| compound | system | theory | remark | ionisation energy (from the bulk band edge, polarization's positive face) [eV] | ionisation energy (from the bulk band edge, polarization's negative face) [eV] |
|---|---|---|---|---|---|
| Pca2_1 ZrO$_2$ (111) slab in vacuum (5 cation layers) | [001] polar axis, 1×2 in-plane supercell, 1 extra O²⁻ on the positive surface and 1 missing from the negative surface per 92 Å² | r²SCAN+rVV10 | the same calculation in HSE06 missed its lab check; the k-mesh can miss a band edge | 7.38 | 7.09 |
| Pca2_1 Hf$_{0.5}$Zr$_{0.5}$O$_2$ (011) slab in vacuum (8 cation layers) | polar axis c, Hf and Zr in alternate planes, with 1 × (O replaced by N on the positive face and O replaced by F on the negative face) per 37 Å² cell | one-shot HSE06 on r²SCAN+rVV10 orbitals and geometries | this method missed its lab check; the k-mesh can miss a band edge | 7.13 | 7.31 |